{"formula": "Si dangling bond (Si₂O back-bonds) near the interface of SiO2 with Si0.75Ge0.25(001) strained to the Si lattice", "case": "0.7 Å into the Si0.75Ge0.25 from interface 2, total charge 0, reaction: Si-H + HF → Si-F + H2", "xc": "HISS + transition-state theory with a kT/h prefactor", "remark": "one path at one site in one model; an end point may not be fully relaxed; the products have a lower arrangement; not checked against measurements", "log10 of the reverse-reaction rate per second with zero-point vibrational energy correction, 125 °C": -7.7, "log10 of the reverse-reaction rate per second with zero-point vibrational energy correction, 400 °C": 0.9}
{"formula": "polar orthorhombic HfO2 (space group Pca2_1) with 6.25% of the cations replaced by Ta and 3.12% of the anions replaced by N", "case": "zero stress, single Hf30Ta2O62N2 SQS cell, homogeneous polarization switching with polar and spacer layers interchanged", "xc": "DFT-LDA", "remark": "not checked against measurements", "polarization reversal barrier [meV per formula unit]": 127.4, "energy offset of the reversed-polarization state from the starting state, without dopant migration [meV per formula unit]": 10.3, "spontaneous polarisation along c, taken as half the switched charge [μC cm⁻²]": 57.9}
{"formula": "the reaction SiClOC(CH3)(CHC(CH3)(O))* → acac* + SiCl* on Si-terminated NiSi2(111)", "case": "acac: acetylacetonate", "xc": "rev-vdW-DF2", "remark": "not checked against measurements", "energy of reaction with all species adsorbed separately [eV]": 0.76}
{"formula": "fluorine-on-oxygen substitutional defect in InGaZnO4 (amorphous)", "case": "O site, bond lengths before defect formation: 1.81 Å to Ga, 2.00 Å to Zn, 2.10 Å to In, ε_F at CBM, vs. ½F2 and ½O2", "xc": "HSE06 (relaxed in HSE06)", "remark": "a learned potential made the glass; not checked against measurements; one site in one model; includes a lasting rearrangement of the glass", "defect formation energy E^f[X^q] for q = -1 [eV]": 0.76}
{"formula": "cobalt silicide (CoSi)", "sg": "#198", "case": "(301) slab, outer planes as cut: Si/Si/Co/Co at depths of 0.0/0.1/0.4/0.6 Å", "xc": "r2SCAN+rVV10//rev-vdW-DF2", "remark": "not checked against measurements", "work function [eV]": 4.62, "measured": "CoSi (P213): work function 4.87 eV (polycrystal)"}
{"formula": "hydroxylated α-cristobalite SiO2(101) with 4.9 single silanols per nm²", "case": "reaction O-MoCl4* + H2 → O-MoHCl3* + HCl (co-reactant's ligand exchange; following O-H* + MoCl5 → O-MoCl4* + HCl; the grafted Mo is bonded to one O of the surface), periodic surface cell, 1.63 nm²", "xc": "HSE06-D3(BJ)//r2SCAN+rVV10 with a CCSD(T) cluster correction", "remark": "not checked against measurements", "binding energy before reaction (negative if bound) [eV]": -0.09, "reaction energy from separated reactants to separated products [eV]": 0.66, "ΔE_rxn from the separated reactants to the adsorbed products, prior to desorption [eV]": 0.39, "product desorption energy [eV]": 0.27}
{"formula": "monoclinic HfO2(-111) with hydroxyl coverages of 2.3 OH/nm² (terminal) and 2.3 OH/nm² (bridging)", "case": "reaction O-Hf(NEt2)3* + H2O → O-Hf(NEt2)2(OH)* + HNEt2 (co-reactant's ligand exchange; following O-H* + Hf(NEt2)4 → O-Hf(NEt2)3* + HNEt2; the grafted Hf is bonded to two O of the surface), periodic surface cell, 1.31 nm²", "xc": "r2SCAN+rVV10", "zero-point correction to E_a from the adsorbed state [eV]": -0.10, "ZPE correction to the apparent activation barrier, measured from the separated reactants [eV]": 0.02, "ZPE correction to the adsorption energy of the unreacted adsorbed state [eV]": 0.12, "ZPE correction to the reaction energy, separated reactants → separated products [eV]": 0.11}
{"formula": "amorphous Al2O3 with 7.2 OH/nm²", "case": "reaction CHO2* + H2 → HCOOH + H* at a full inhibitor layer of HCOOH (bound by HCOOH + OH* → CHO2* + H2O; 4.5 per nm²), simulation cell cross-section 1.11 nm²", "xc": "r2SCAN+rVV10", "remark": "one patch of a glass that a learned potential made; the slab has a lower form", "d_TS(H–O) of the bond formed in the reaction [angstrom]": 1.42, "d_TS(H–Al) of the bond formed in the reaction [angstrom]": 1.75, "H-H distance at the transition state, for a bond that the reaction breaks [angstrom]": 0.87, "shorter of the two scissile oxygen–aluminum bond distances at the transition state [angstrom]": 2.93, "longer of the two scissile O–Al bond lengths in the TS geometry [angstrom]": 3.27, "lower bound for the imaginary normal-mode frequency of the first-order saddle point [1/cm]": 311}
{"formula": "pristine p(2×2)-reconstructed Si(100) with buckled dimers", "case": "I atom (bonded to Si of the surface) of reacted TiI4 (split into I3Ti (on Si) and I (on Si)), surface coverage 0.85 nm⁻²", "xc": "HSE06 ΔSCF on r2SCAN+rVV10 geometries", "remark": "not checked against measurements; other products may be lower", "core-level I 3d5/2 binding-energy shift (relative to I bonded to Ti in gaseous titanium tetraiodide) [eV]": -1.82}
{"formula": "OH⁻-mediated Ge–O bond scission in the GeO2 model cluster Ge(OH)F2-OGe(OH)3 in water", "case": "3 additional explicit water molecules, 1 M etchant, associative mechanism", "xc": "r2SCAN-D4/SMD//B3LYP-D4", "remark": "this method missed its lab check; in ωB97M-V/SMD it lies below a neighboring minimum, so is no barrier from that side", "first transition-state free energy referenced to the reactants at infinite separation (germanium–oxygen bond formation, 25 °C) [kJ/mol]": -32.3, "Gibbs energy ΔG of transition state 2 (transfer of hydrogen) relative to the infinitely separated reactants at 25 °C [kJ/mol]": -35.1, "ΔG‡ of TS3 (step with 2 H transfers) with respect to the separated reactants at 25 °C [kJ/mol]": -53.2}
{"formula": "thermal ALD of Ru on Ru(0001) from Ru(tmm)(CO)3, then O2", "case": "doses: 10 Pa for 2 s then 100 Pa for 10 s, with 5 s purges, tmm: trimethylenemethane", "xc": "a mean-field microkinetic model on optB88-vdW//rev-vdW-DF2 (worse than guessing on published processes)", "remark": "this model missed its lab check; the model has no sink for the precursor's carbon, so any that stays limits growth; self-limited growth", "net per-cycle Ru growth at 100 °C [atoms/nm²]": 2.6, "net per-cycle Ru growth at 200 °C [atoms/nm²]": 3.8, "net per-cycle Ru growth at 300 °C [atoms/nm²]": 4.0}
{"formula": "hydroxylated m-ZrO2(-111) slab carrying 4.5 bridging OH per nm²", "case": "HfCl4 adsorbed on a full inhibitor layer of ethanol (bound by EtOH + OH* → C2H5O* + H2O; 4.5 per nm²), less one molecule per cell,, simulation cell cross-section 1.33 nm²", "xc": "transition-state theory on optB88-vdW//r2SCAN+rVV10", "remark": "not checked against measurements; with estimated vibrations", "Arrhenius E_des for intact molecular desorption at 250 °C [eV]": 2.51, "decadic logarithm of the molecular desorption rate constant in s⁻¹ at 150 °C": -12.6, "decadic logarithm of the molecular desorption rate constant in s⁻¹ at 250 °C": -6.9, "decadic logarithm of the molecular desorption rate constant in s⁻¹ at 350 °C": -3.0}
{"formula": "bulk FE-Hf0.5Zr0.5O2 (Pca21)", "case": "ordered alloy, at -2% biaxial strain in its (001) plane", "xc": "r2SCAN+rVV10", "remark": "not checked against measurements", "edge a of its 12-atom cell [Å]": 5.140, "edge b of its 12-atom cell [Å]": 4.934, "edge c of its 12-atom cell [Å]": 5.127}
{"formula": "surface reaction OH(ads) → H(ads) + O(ads) on Al-terminated RuAl(100)", "xc": "harmonic transition-state theory on r2SCAN+rVV10//rev-vdW-DF2", "remark": "the same calculation in rev-vdW-DF2 missed its lab check on barriers", "log10(k_1/s⁻¹), forward step, T = 200 °C": 3.5, "log10(k_1/s⁻¹), forward step, T = 300 °C": 5.1, "log10(k_1/s⁻¹), forward step, T = 400 °C": 6.2, "300 °C reverse rate constant per site at unit coverages, log10(k/s⁻¹)": 6.6}
{"formula": "CH2NC(CH3)NC* → CHNC(CH3)NC* + H* on Rh(111)", "xc": "rev-vdW-DF2", "remark": "not checked against measurements", "energy of reaction with all species adsorbed separately [eV]": -0.30}
{"formula": "reaction TiSi2(s) + SiCl4(g) → 3 Si(s) + TiCl4(g)", "xc": "rev-vdW-DF2", "remark": "this method missed its lab check, putting depositions too far uphill", "reaction energy (electronic) [eV]": -0.27, "free energy change of the reaction at 200 °C, 1 bar of each gas [eV]": -0.35, "free energy change of the reaction at 300 °C, 1 bar of each gas [eV]": -0.36, "free energy change of the reaction at 400 °C, 1 bar of each gas [eV]": -0.38}
{"formula": "amorphous In-Ga-Zn-O (In:Ga:Zn = 2:3:1)", "case": "In atom (neighbours O at 2.12, 2.15, 2.17, 2.21 and 2.38 Å; H at 2.08 Å; nearest metal Ga at 2.92 Å; 2.08 Å from the defect) at an O vacancy holding one H (charge 0; as H on metal; the missing O was bonded to 2 In, 1 Ga and 1 Zn; nearest metals In at 1.9 Å, In at 2.0 Å, In at 2.6 Å, In at 2.8 Å and Ga at 3.4 Å)", "xc": "LAK on r2SCAN geometries", "remark": "not checked against measurements; a learned potential made the glass; the isotropic part lacks core polarization; this form is never the stable one in HSE06", "¹¹⁵In Fermi contact hyperfine coupling [MHz]": 27.5, "smallest-magnitude principal value of the ¹¹⁵In hyperfine tensor [MHz]": 26.7, "intermediate-magnitude principal value of the ¹¹⁵In hyperfine tensor [MHz]": 26.9, "¹¹⁵In hyperfine interaction along the principal axis of strongest coupling [MHz]": 28.9}
{"formula": "gas-phase reaction Zn(NiPr2)2 → Zn(NHiPr)(NiPr2) + propene", "xc": "transition-state theory on PBE0-D3(BJ)", "remark": "not checked against measurements", "log10 of the first-order rate coefficient at the high-pressure limit, in s⁻¹, at 200 °C": -14.3, "log10 of the first-order rate coefficient at the high-pressure limit, in s⁻¹, at 300 °C": -9.4, "log10 of the first-order rate coefficient at the high-pressure limit, in s⁻¹, at 400 °C": -5.9}
{"formula": "ferroelectric Pca2_1 Hf0.5Zr0.5O2(001) film sandwiched between Ti-terminated TiN(111) electrodes under short-circuit conditions", "case": "8 cation planes thick, ordered alloy, rock-salt TiN strained to fit the film, abrupt single-domain model, polarization counted from cubic fluorite, polarized from bottom to top, with one O vacancy in the outermost layer at the bottom interface, one per 79 Å², neutral cell, planes counted from the interface that the polarization points away from", "xc": "r2SCAN+rVV10", "remark": "not checked against measurements; the film became distorted at an interface", "electronic density of states D(E_F) in cation layer 7 [per eV per cation]": 0.061, "electronic density of states D(E_F) in cation layer 8 [per eV per cation]": 0.32}
{"formula": "amorphous In-Ga-Zn-O (In:Ga:Zn = 1:4:1)", "case": "O atom (bonded to 1 In and 2 Ga; 2.95 Å from the defect) at an O vacancy holding one H (charge -1; as H on metal; the missing O was bonded to 1 In and 2 Ga; nearest metals Ga at 1.5 Å, In at 1.6 Å, Ga at 2.3 Å, Ga at 3.3 Å and Zn at 3.6 Å)", "xc": "LAK on r2SCAN geometries", "remark": "such values missed their lab check; a learned potential made the glass; metals trap two of the electrons, and in HSE06 such forms are almost never as stable as charge +1", "¹⁷O QCC (C_Q) [MHz]": 5.82}
{"formula": "gas-phase dissociative ionization e⁻ + MoCp2(OH)2 → MoCp(OH)2 + Cp⁺ + 2 e⁻", "xc": "r2SCAN-D4//ωB97X-D3(BJ)", "remark": "not checked against measurements; a ground state's spin is unsure", "thermodynamic threshold energy at 0 K [eV]": 10.60}
{"formula": "Cl/Cu(110) (fcc) with one Cl adatom per cell", "case": "simulation cell covering 108 Å² of surface", "xc": "r2SCAN + Boltzmann transport", "remark": "this method missed its lab check", "non-specularity 1 − p of electron scattering (0 if specular)": 0.190, "direction-averaged (ρ − ρ_bulk)·d per surface of a thick film [μΩ cm nm]": 2.50, "dρ/d(1/t) per surface in the thick-film limit, J ∥ [1-10] [μΩ cm nm]": 1.71, "dρ/d(1/t) per surface in the thick-film limit, J ∥ [001] [μΩ cm nm]": 3.28, "diffuse surface scattering cross section per defect [Å²]": 8.7, "ρt (defective) − ρt (clean), scaled to an areal defect density of 1 nm⁻² [μΩ cm nm]": 1.14}
{"formula": "polar orthorhombic (Pca21) Hf0.5Zr0.5O2 with La on 6.25% of the cation sites and compensating vacancies on 1.56% of the O sites", "case": "(001) film at -2% biaxial strain, one quasi-random Hf15Zr15La2O63 cell, uniform polarization reversal with oxygen crossing the cation planes, through Pbcm", "xc": "DFT (PBEsol)", "remark": "the same calculation in r2SCAN+rVV10 missed its lab check; real films switch at far lower fields", "E_c,int from the path's maximum slope, forward direction [MV/cm]": 17.4, "theoretical intrinsic coercivity from the steepest slope of the polarization-reversal path, backward [MV/cm]": 16.3}
{"formula": "amorphous In-Ga-Zn-O (In:Ga:Zn = 2:1:2)", "case": "metal with the most spin at an O vacancy (charge +1)", "xc": "LAK on r2SCAN geometries", "remark": "not checked against measurements; a learned potential made the glass; the isotropic part lacks core polarization; such forms are almost never the stable ones; most sites may ionize in a larger cell", "isotropic ⁶⁷Zn hyperfine coupling (highest of 5 sites where that is Zn) [MHz]": 434, "scatter (1σ) of the isotropic ⁶⁷Zn hyperfine coupling (over 5 sites where that is Zn) [MHz]": 85}